Compound & Space group & Case & Functional & Remark & Result \\
\hline
rock-salt MgO & - & Li-B pair (Li_Mg–B_Mg), minimum-energy configuration at every charge state & HSE06 & the supercell may bias an open shell's anisotropy; a charge isn't stable at this strain; not checked against measurements & ΔEf at +2% biaxial strain in the (001) plane, lowest-energy defect orientation, q = -1, EF = E_VBM -131 meV \\
V_O–2F complex near the a-Al2O3/β-Ga2O3(-201) interface & - & 0.7 angstroms inside the Al2O3 (amorphous) from interface 2 & r2SCAN & one site in one model; shallow levels aren't counted; includes a wider rearrangement of the stack & stable charge state q for EF at valence-band maximum of β-Ga2O3 1 e; stable charge state at EF = CBM of β-Ga2O3 0.00 e \\
the reaction H2O2* → 2 OH* on Mo(110) precovered with 2.3 (EtCp) per nm² & - & 1.75 nm² cell & r2SCAN+rVV10//rev-vdW-DF2 & not checked against measurements; an adsorbed state may be short-lived & reaction energy relative to isolated adsorbed species, without coadsorbate interactions -5.69 eV \\
Nb_6 on clean Ta-terminated θ-TaN(0001) & - & adsorption only, no surface reaction & RPBE & the same calculation in r2SCAN+rVV10 missed its lab check; a larger cell may hold a lower, longer shape & E(heaped or upright) − E(flat-lying) 0.20 eV \\
excess P atom in non-crystalline Ru72B28 & - & relaxed from the largest voids, site-averaged & r2SCAN & a learned potential made the glass & Bader effective charge of P at the easiest hop's saddle, positive for electron loss -0.05 e; atoms-in-molecules (AIM) volume of P at the saddle of the easiest diffusion jump 11.6 Å³; magnetic moment of P at the easiest hop's saddle 0 μ_B; shortest interatomic distance to P at the saddle point of the minimum-barrier jump 2.14 Å \\
interstitial N near the interface of HfO2/SiO2 on Si(001) (model 2) & - & 0.3 Å into the amorphous SiO2 from interface 3, the second interface of SiO2 with HfO2, bonded to 1 Hf + 1 O + 1 Si at charge 0, bonded to 1 O + 2 Si at charge -1 & r2SCAN & one site in one model; one charge is only metastable; its depth differs with its charge; the same calculation in HSE06 missed its lab check & Et − Ev (0/-1), Si -0.39 eV \\
AlH(CH3)2Cl adsorbed on Al/Cu-terminated η2-CuAl(001) (axes b < c < a) & - & - & optB88-vdW//rev-vdW-DF2 & the same calculation in rev-vdW-DF2 missed its lab check & E_form using solid Al and CH4, HCl and H2 gases as references -2.09 eV \\
gas-phase dissociation Mg(tBu)2⁻ → Mg(tBu) + tBu⁻ & - & - & ωB97M-V//ωB97X-D3(BJ) & not checked against measurements & dissociation energy at 0 K 2.43 eV \\
the gas-phase protolysis ReF6 + CH3OH → Re(CH3O)F5 + HF & - & - & transition-state theory with Eckart tunneling on ωB97M-V//ωB97X-D3(BJ) & this method missed its lab check on rates; strong spin-orbit coupling is left out & decadic logarithm of the reaction rate constant in cm³ per molecule per second at 100 °C in the high-pressure limit -19.7; decadic logarithm of the reaction rate constant in cm³ per molecule per second at 200 °C in the high-pressure limit -18.6; decadic logarithm of the reaction rate constant in cm³ per molecule per second at 300 °C in the high-pressure limit -17.8; decadic logarithm of the reaction rate constant in cm³ per molecule per second at 400 °C in the high-pressure limit -17.3 \\
Ta4N5 & I4/m & Os on the N site (Os_N), most stable of the symmetry-inequivalent sites, chemical-potential limits from the pure elements or the onset of spontaneous vacancies, other compounds neglected & optB86b-vdW on r2SCAN geometries & not checked against measurements & solution energy of Os under Ta-rich conditions, relative to bulk Os 2.97 eV; solution energy of Os under N-rich conditions, relative to bulk Os 5.01 eV \\
vacuum-separated ZrO2 (001) slab containing 3 cation planes and constructed from the non-centrosymmetric orthorhombic structure (space group Pca2_1) & - & polar axis [001], positive face: F⁻ added, negative face: O → F, 1 each per 27 Å² & r2SCAN+rVV10 & not checked against measurements; the bare film is only metastable & energy change relative to the clean slab per surface charge pair added, with HF uptake and H2O release (negative if favourable) -4.138 eV; shift in bulk-based ionization potential from the bare-slab value (averaged over both surfaces) 0.00 eV \\
amorphous In-Ga-Zn-O (In:Ga:Zn = 3:1:2) & - & In atom (bonded to 5 O and 1 H; to 6 O without the defect; 2.28 Å from the defect) at an O vacancy holding two H (charge +2; as one H on metal and a hydroxyl; the missing O was bonded to 4 In; nearest metals In at 2.1 Å, In at 2.3 Å, In at 2.3 Å, In at 2.6 Å and Ga at 3.5 Å) & LAK on r2SCAN geometries & such values missed their lab check, which had only other elements; a learned potential made the glass & ¹¹⁵In NMR quadrupolar coupling parameter C_Q -147 MHz \\
interstitial H in amorphous In-Ge-O with an In/Ge atomic ratio of 5/1 & - & number of atoms: 155, sample index: 6 & HSE06 (relaxed in HSE06) & a learned potential made the glass; not checked against measurements; the RPA puts such levels lower in energy & E_CBM − ε(+1/-1) for the lowest-energy site at each q (hydride only at q = -1) -1.23 eV; depth of the thermodynamic transition level ε(+1/-1) below the CBM, using the most stable site for each charge -1.01 eV \\
SiH adsorbed on Si-terminated Mo3Si(110) precovered with 8.9 C per nm² & - & A = 1.35 nm² & optB88-vdW//rev-vdW-DF2 & the same calculation in rev-vdW-DF2 missed its lab check on clean surfaces; the surface itself rearranges; the layer rearranges into a higher form than its reference, and a lower one may exist; an adsorbed state may be short-lived; may include a further rebuilding of the surface & adsorption energy difference from the bare surface (positive if weaker) 0.64 eV \\
amorphous In-Ga-Zn-O (In:Ga:Zn = 2:1:1) & - & Ga atom (with a share of the trapped electrons; neighbours O at 1.90, 1.91 and 1.96 Å; nearest metal In at 2.80 Å; 1.46 Å from the defect) at an O vacancy holding one H (charge -1; as H on metal; the missing O was bonded to 1 In, 1 Ga and 1 Zn; nearest metals Ga at 1.5 Å, In at 1.8 Å, Zn at 2.1 Å, In at 3.6 Å and In at 3.6 Å) & LAK ΔSCF on r2SCAN geometries & not checked against measurements; a learned potential made the glass; it may ionize in a larger cell; metals trap two of the electrons, and in HSE06 such forms are almost never as stable as charge +1; without the cell's charged background, about 0.2 eV higher per unit of positive charge & Ga 2p chemical shift in binding energy, referenced to the average of all Ga sites in the defect-free film -0.74 eV \\
hydroxylated anatase TiO2(001), with 4.7 terminal OH per nm² & - & N atom (bonded to 2 C and Si, and to Ti of the surface) of intact adsorbed trimethyl(pyrrolidino)silane, coverage 0.78 per nm² & HSE06 ΔSCF on r2SCAN+rVV10 geometries & its lab check passed, but had no case like this; the real surface's full reconstruction is left out; at best metastable, as a reacted form is lower & N 1s binding energy (referenced to the vacuum level of the adsorbate-free surface, calibrated to one measured line) 404.00 eV \\
wurtzite ZnO & - & Pd on the Zn site (Pd_Zn), charge 0, spin 1, about Cs symmetry, nucleus: O with 3 Zn at 1.93 to 1.97 Å and 1 Pd at 2.13 Å, 2.13 Å from the atom with the most spin, mean of 2 alike & DD-PBE0 on HSE06 geometries & - & isotropic hyperfine interaction with the oxygen-17 nucleus -11.7 MHz; axial component of the ¹⁷O hyperfine tensor, (A∥ − A_iso)/2 -6.57 MHz; e²qQ/h for ¹⁷O -0.83 MHz; net unpaired spin inside the atomic Voronoi polyhedron 0.101 electrons \\
hydroxylated α-Al2O3(0001), with 15.3 bridging OH per nm² & - & reaction O-AlMe(OiPr)* + O3 → O-AlMe(OCMe2-OOOH)* (oxidant's insertion; following O-H* + AlMe2(OiPr) → O-AlMe(OiPr)* + CH4; the grafted Al is bonded to one O and one OH of the surface), 1.37 nm² cell & HSE06-D3(BJ)//r2SCAN+rVV10 & not checked against measurements; an electron probably moves on adsorption; its electronic state is in doubt; the surface has already gained unpaired spins & adsorption energy before reaction (negative if bound) -1.06 eV \\
unsupported (110) nanosheet comprising 6 cationic layers of t-Hf0.5Zr0.5O2 (P42/nmc) & - & 3.6 x 3.6 x 5.2 Å reference cell for hkl, interleaved Hf and Zr planes, top and bottom surfaces each with 1 NH3 adsorbed per 26 Å² cell & r2SCAN+rVV10 & not checked against measurements; it may have no barrier to the lower form; only metastable & energy relative to the most stable structure found for this film 183 meV per cation \\
gaseous W(CH3O)2F4 & - & - & ωB97X-D3(BJ) & - & dipole moment 2.52 D \\
Cr solute atom at the [001] symmetric tilt Σ5 (310) grain boundary in face-centred cubic Rh & - & A = 0.91 nm² per solute & PBEsol & only its sign in r2SCAN was checked against measurements & Rice-Wang ΔW_sep per solute, most favorable free-surface site on either side of the fracture (< 0 embrittling) -0.13 eV \\
AlN & P63mc & Cr substituting for Al at a c-type threading screw dislocation (TSD), [0001] Burgers vector, [0001] line, energetically preferred core among those found, defect–defect distance along the line 10.0 Å & r2SCAN & not checked against measurements & charge transition level ε(-1/-2) in the bulk, relative to the VBM 4.48 eV \\
Si(100)-(2×1) surface made up of H–Si–Si–OH dimers with all OH groups on one side of the row & - & band of the bend of OH bonded to Si (one mode per cell) at the reacting site after the step O-H* + MoO2Cl2 → O-MoO2Cl* + HCl, simulation cell of 1.2 nm² & rev-vdW-DF2 & not checked against measurements; the product may have lower forms & per-cell infrared absorption intensity for light polarized normal to the surface 4.5 km/mol \\
HfSiO4 & I41/amd & N on O's site next to Si on Hf's site, charge +1 & r2SCAN & - & Si Bader charge (one atom, 1.4 Å from the defect center) 3.19 e; O Bader charge (one atom, 2.0 Å from the defect center) -1.07 e; O Bader charge (one atom, 2.1 Å from the defect center) -1.56 e; Si Bader charge (one atom, 2.2 Å from the defect center) 3.14 e; average Bader charge of 2 O atoms 2.3 Å from the defect center -1.57 e; Bader charge on a single O atom at 2.8 Å from the defect centre, the lower of 2 distinct values there -1.58 e \\
InP & F-43m & In-site Fe at the 30° P-core Shockley partial, Burgers vector 1/6⟨112⟩, line along ⟨110⟩, glide plane (111), core structure: glide set, with its core atoms paired along the line, one defect per 16.7 Å of line & r2SCAN & - & shortest bond length of Fe at the dislocation core in the -1 charge state 2.40 Å; Loewdin partial charge of the iron atom at the dislocation core, for overall defect charge -1 0.99 e; m_Hirshfeld(Fe) at the dislocation core, q = -1 3.39 μ_B; separation between the most favourable binding site and the centre of the dislocation core in charge state -1 1.9 Å; excess Voronoi volume, in the undecorated dislocation core, of the lowest-energy site for defect charge -1 9.8 % \\
β-Si3N4(0001) terminated with 6.0 NH2 and 6.0 NH groups per nm² & - & reaction Si-N-H* + AlMe3 → Si-N-AlMe2* + CH4 (next cycle's ligand exchange; following N-H* + SiCl4 → N-SiCl3* + HCl and then N-SiCl3* + NH3 → N-SiCl2(NH2)* + HCl and then N-SiCl2(NH2)* + NH3 → N-SiCl(NH2)2* + HCl and then N-SiCl(NH2)2* + NH3 → N-Si(NH2)3* + HCl; the grafted Si is bonded to one NH of the surface), simulation cell of area 1.50 nm² & RPBE//r2SCAN+rVV10 & not checked against measurements & reactant adsorption energy (negative if bound) -0.56 eV; energy of the separated products relative to the separated reactants -1.05 eV; reaction energy ΔE at the best site sampled, with reactants and products at infinite separation -1.53 eV; E(adsorbed products before desorption) − E(separated reactants) -0.98 eV; energy of desorption of the volatile reaction product -0.07 eV \\
metal-insulator-metal stack (amorphous Al2O3, TiN(001) electrodes) & - & Ti atom (bonded to 6 N at 2.01 to 2.26 Å; bonded to the added N; in the electrode's outer plane) at N on O's site (2.1 Å into the amorphous Al2O3 from the electrode's outer plane) in a stack & PBEsol ΔSCF on r2SCAN geometries & atoms' shifts narrowly missed their lab check; one small model of the interface; the stack has a lower, rebuilt form & Ti 2p3/2 XPS peak position in binding energy (EF = 0, calibrated to one measured peak) 455.83 eV; Ti 2p core-level shift relative to the mean binding energy inside the defect-free electrode 0.22 eV; initial-state contribution to the Ti 2p core-level shift relative to the mean line position inside the electrode without the defect 0.24 eV; total minus initial-state Ti 2p core-level shift, both measured from the mean line inside the electrode in the defect-free model -0.02 eV \\
surface step Si3H8* → SiH3SiH2* + SiH3* on Si-terminated tetragonal MoSi2(112) with a preadsorbed N(CH3)2 coverage of 4.0 nm⁻² & - & A = 1.24 nm² & harmonic transition-state theory on r2SCAN+rVV10//rev-vdW-DF2 & the same calculation in rev-vdW-DF2 missed its lab check on clean surfaces' barriers; only an estimate, as no saddle converged & log10 of the forward rate coefficient in s⁻¹ at 200 °C -6.4; log10 of the forward rate coefficient in s⁻¹ at 300 °C -3.3; log10 of the forward rate coefficient in s⁻¹ at 400 °C -1.1; log10 of the reactive sticking coefficient at 300 °C, neglecting site blocking by the layer -16.4 \\
α-cristobalite SiO2(101) with 4.9 single silanols per nm² & - & reaction O-SiH2(NHtBu)* + NH3 → O-SiH(NH2)(NHtBu)* + H2 (co-reactant's ligand exchange; following O-H* + SiH2(NHtBu)2 → O-SiH2(NHtBu)* + tBuNH2; the grafted Si is bonded to one O of the surface), 1.63 nm² cell & r2SCAN+rVV10 & - & highest occupied level of the slab relative to the vacuum level before the reaction -6.45 eV; lowest unoccupied energy level of the starting slab with respect to vacuum -1.18 eV; change in the supercell dipole moment along the outward surface normal from the pre-reaction surface to the TS 0.42 e Å \\
the gas-phase dissociative ionization e⁻ + LaH(NEtMe)2 → LaH(NEtMe) + NEtMe⁺ (rearranged) + 2 e⁻ & - & - & PBE0-D3(BJ)//ωB97X-D3(BJ) & not checked against measurements & thermochemical threshold Eth(0 K) 8.68 eV \\
cubic Y2O3 & Ia-3 & Hf-F pair (Hf_Y–F_O), charge -1, spin 1/2, on the Y site with 6 O at a mean 2.28 Å, about C1 symmetry, nucleus: Y with 6 O at 2.23 to 2.36 Å, 3.76 Å from the atom with the most spin & r2SCAN on HSE06 geometries & hardly checked against measurements for such a metal; the orbital term is left out, and may be large; the isotropic part lacks core polarization & isotropic part of the ⁸⁹Y hyperfine tensor -14.8 MHz; ⁸⁹Y dipolar hyperfine coupling constant T (A∥ = A_iso + 2T) -2.64 MHz \\
dimerized (100) surface of Si0.5Ge0.5 with (2×1) periodicity and one chlorine atom adsorbed on each dimer atom & - & surface Si atom (bonded to Si and 2 Ge, and to O of the adsorbate; 2.1 Å below the adsorbate-free surface's top heavy atom) beside reacted MoO2Cl2 (turned into Cl3MoO2 (with Cl from the slab, on Si)), surface coverage 0.82 nm⁻² & PBEsol ΔSCF on r2SCAN+rVV10 geometries & its lab check passed, but had no case like this; one random arrangement of the alloy; other products may be lower & Si 2p3/2 binding energy (referenced to the vacuum level of the adsorbate-free surface, calibrated to one measured line) 106.01 eV; XPS chemical shift of Si 2p3/2 from the substrate component 0.64 eV \\